Calculated properties

| Compound | Case | Theory | Remark | Molybdenum 3d5/2 electron binding energy below the Fermi level after calibration against a single experimental peak [eV] | Mo 3d5/2 chemical shift referenced to the substrate's own Mo 3d5/2 line [eV] | ΔBE_initial(Mo 3d5/2) vs. substrate peak [eV] | Mo 3d5/2 final-state shift vs. the substrate line [eV] |
|---|---|---|---|---|---|---|---|
| bare Mo(110) | surface Mo atom (bonded to H and 10 Mo, and to C and Co of the adsorbate; 0.1 Å above the adsorbate-free surface's top heavy atom) beside intact adsorbed CoCp2, coverage 0.89 per nm² | r²SCAN ΔSCF on r²SCAN+rVV10 geometries | its lab check passed, but had no case like this; partly dissociated, with a bond stretched by over 18% | 227.85 | -0.04 | 0.10 | -0.14 |